{"formula": "CuInSiTe₄", "sg": "I4̄, tetragonal", "xc": "hybrid DFT (HSE06)", "formation energy [eV atom⁻¹]": -0.28}
{"formula": "ScAgSSe", "sg": "Cm, monoclinic", "case": "(010) plane strained biaxially by -3%", "xc": "optPBE-vdW", "strain energy per atom [meV atom⁻¹]": 13.58, "⟨σ∥⟩ (tension positive) [GPa]": -3.417}
{"formula": "NbPb₂CGe₂", "sg": "I4̄m2, tetragonal", "xc": "SevenNet-0 (machine-learned potential)", "average volume per atom [Å3/atom]": 24.5}
{"formula": "La₆As₂SbBi₂P", "sg": "C2/m, monoclinic", "xc": "DFT (PBEsol)", "formation energy [eV atom⁻¹]": -1.31}
{"formula": "AuPSe₄", "sg": "P1̄, triclinic", "xc": "rVV10", "formation energy [eV atom⁻¹]": 0.01}
{"formula": "LaY₂Cd", "sg": "P4/mmm, tetragonal", "xc": "DFT (r2SCAN)", "formation energy [eV atom⁻¹]": -0.18}
{"formula": "La₂MgZnN", "sg": "P4/mmm, tetragonal", "xc": "DFT (r2SCAN)", "mass density [g/cc]": 5.578, "mean nearest-neighbour (NN) spacing [Å]": 2.553, "unit-cell edge length a [Å]": 5.172, "unit-cell edge length c [Å]": 4.246, "average Mg-site bond length (2 nearest neighbors) [Å]": 2.123}
{"formula": "BaIn₂", "sg": "Imma, orthorhombic", "xc": "DFT (r2SCAN)", "softest optical mode frequency at q = 0 (negative if unstable) [cm⁻¹]": 61.51}